Calculated properties

Task: estimate the DFT (PBEsol) result for neutral Nb on the Zr site in HfNbZr2O8 (Fmm2) (24 atoms per supercell, pure elements as reference).
Answer: formation energy 3.20 eV

Task: estimate the revPBE+D3 result for a neutral Se-on-Te antisite in Hg4S2TeSe (P-4m2) (32-atom cell, from the pure elements) (remark: doubtful: it includes the strain energy of another functional's geometry).
Answer: formation energy -0.33 eV

Q: What does vdW-DF-C09 give for a neutral Pt interstitial in Pt2S3Te (P3m1) (24-atom cell, from the pure elements) (remark: doubtful: it includes the strain energy of another functional's geometry)?
A: The formation energy is 2.50 eV.

Task: estimate the DFT (PBEsol) result for the neutral H interstitial in ordered InP0.2As0.8 (Cm) (30 atoms per supercell, pure elements as reference) (remark: doubtful).
Answer: formation energy 1.05 eV

Q: What does BLYP give for a neutral Ge vacancy (5-fold site) in LaTiGe2 (Cmcm) (32 atoms per supercell, pure elements as reference) (remark: doubtful: it includes the strain energy of another functional's geometry)?
A: The formation energy is 2.11 eV.

Task: estimate the BLYP result for a neutral Ta vacancy in cubic potassium metatantalate (35 atoms per supercell, pure elements as reference) (remark: doubtful: it includes the strain energy of another functional's geometry).
Answer: formation energy 18.72 eV

Q: What does DFT (PBE) give for neutral Ti on the Mo site in TiMoN2 (P-3m1) (+0.5% biaxial (0001) strain, 36-atom supercell, elemental reference states)?
A: The formation energy is -1.82 eV.

Q: What does DFT (PBE) give for a neutral C vacancy (site 3 of 4) in Zr2Ta5C7 (P-1) (28 atoms per supercell, pure elements as reference) (remark: doubtful: it includes the strain energy of another functional's geometry)?
A: The formation energy is 0.55 eV.

Task: estimate the DFT (PBE) result for a neutral O vacancy (site 1 of 3) in ordered Si0.25Ge0.75O2 (Immm) (36 atoms per supercell, pure elements as reference).
Answer: formation energy 4.34 eV

Q: What does r2SCAN meta-GGA give for a neutral Mg vacancy in trirutile magnesium antimonate (36 atoms per supercell, pure elements as reference)?
A: The formation energy is 10.78 eV.

Q: What does SevenNet-0+D3(BJ) (machine-learned potential) give for neutral As on the Ga site (site 2 of 8) in ordered GaP0.375As0.375Sb0.25 (Pm) (32 atoms per supercell, pure elements as reference)?
A: The formation energy is 1.05 eV.

Task: estimate the DFT (PBEsol) result for a neutral N vacancy (site 1 of 5) in ordered Hf0.2Zr0.6Ti0.2N (R3m) (40 atoms per supercell, pure elements as reference) (remark: doubtful: it includes the strain energy of another functional's geometry).
Answer: formation energy 3.74 eV

Q: What does MS2 give for neutral Sc on the Al site in ordered Sc0.5Al0.5N (P4/mmm) (32 atoms per supercell, pure elements as reference) (remark: doubtful: it includes the strain energy of another functional's geometry)?
A: The formation energy is -2.08 eV.

Q: What does MACE-MPA-0 (machine-learned potential) give for the neutral H interstitial in ordered Sr0.5Ca0.5Cu5 (P6/mmm) (36 atoms per supercell, pure elements as reference)?
A: The formation energy is -0.03 eV.

Task: estimate the PET-MAD-S 1.6 (machine-learned potential) result for the neutral H interstitial in Ta2NbN3 (Pmc21) (24 atoms per supercell, pure elements as reference).
Answer: formation energy 0.35 eV

Q: What does MS2 give for a neutral Sb vacancy (next to 1 Ga and 3 In) in ordered In0.5Ga0.5As0.5Sb0.5 (Pm) (32 atoms per supercell, pure elements as reference) (remark: doubtful: it includes the strain energy of another functional's geometry)?
A: The formation energy is 1.92 eV.

Task: estimate the DFT-LDA result for a neutral Se vacancy (next to 4 Zn) in CdZnSSe (P3m1) (36-atom cell, from the pure elements) (remark: doubtful: it includes the strain energy of another functional's geometry).
Answer: formation energy 3.93 eV

Task: estimate the r2SCAN meta-GGA result for a neutral S vacancy (next to 3 Ta) in TaWS4 (P-6m2) (24 atoms per supercell, pure elements as reference) (remark: doubtful: it includes the strain energy of another functional's geometry).
Answer: formation energy 2.70 eV

Q: What does r2SCAN meta-GGA give for neutral W on the Te site (site 4 of 4) in ordered W0.75Mo0.25SeTe (Pm) (24 atoms per supercell, pure elements as reference) (remark: doubtful: it includes the strain energy of another functional's geometry)?
A: The formation energy is 4.08 eV.

Task: estimate the r2SCAN meta-GGA result for neutral As on the Ag site in SrAgAs (P63/mmc) (24 atoms per supercell, pure elements as reference).
Answer: formation energy 0.75 eV

Q: What does DFT (PBEsol) give for neutral Se on the C site in Zr2CSe (R-3m) (28 atoms per supercell, pure elements as reference)?
A: The formation energy is 1.11 eV.

Q: What does r2SCAN meta-GGA give for neutral Ga on the Ti site (site 1 of 2) in Ti6GaPb (P-6m2) (24 atoms per supercell, pure elements as reference) (remark: doubtful: it includes the strain energy of another functional's geometry)?
A: The formation energy is -0.14 eV.

Task: estimate the DFT (PBE) result for a neutral H interstitial in GeSi5N8 (I-4) (28-atom cell, from the pure elements).
Answer: formation energy 2.74 eV

Q: What does DFT (PBEsol) give for a neutral O vacancy (next to 1 Ge and 2 Si) in ordered Ge0.5Si0.5O2 (P21/c) (36 atoms per supercell, pure elements as reference)?
A: The formation energy is 5.37 eV.

Q: What does r2SCAN meta-GGA give for a neutral Li interstitial in Se (P3121) (under -1% of biaxial strain in the (0001) plane, 27-atom cell, from the pure elements) (remark: doubtful: it includes the strain energy of another functional's geometry)?
A: The formation energy is -0.49 eV.

Task: estimate the DFT (PBE) result for neutral P on the Al site in ordered AlP0.5As0.5 (P-4m2) (32 atoms per supercell, pure elements as reference).
Answer: formation energy 2.76 eV

Q: What does DFT (PBEsol) give for a neutral Zn vacancy in ZnSiO3 (zinc metasilicate) (Imm2) (30 atoms per supercell, pure elements as reference)?
A: The formation energy is 4.72 eV.

Task: estimate the DFT-LDA result for a neutral Mg vacancy (site 2 of 4) in ordered Cd0.2Mg0.8S (Cm) (30 atoms per supercell, pure elements as reference) (remark: doubtful: it includes the strain energy of another functional's geometry).
Answer: formation energy 6.42 eV

Q: What does DFT (PBEsol) give for a neutral Te vacancy (4-fold site) in a sheet of LaTe3 (lanthanum tritelluride) (supercell of 32 atoms, under tellurium-rich conditions)?
A: The formation energy is 0.80 eV.

Q: What does DFT-LDA give for a neutral As vacancy in Mo5As4 (I4/m) (27-atom cell, Mo-rich) (remark: doubtful: it includes the strain energy of another functional's geometry)?
A: The formation energy is 2.88 eV.

Q: What does PET-OMat-S (machine-learned potential) give for a neutral vanadium vacancy in MoVS4 (P-6m2) (24 atoms per supercell, pure elements as reference) (remark: doubtful: it includes the strain energy of another functional's geometry)?
A: The formation energy is 5.28 eV.

Q: What does DFT (PBE) give for neutral Ge on the Si site (site 2 of 2) in ordered Si0.75Ge0.25O2 (C2) (24 atoms per supercell, pure elements as reference) (remark: doubtful)?
A: The formation energy is 3.53 eV.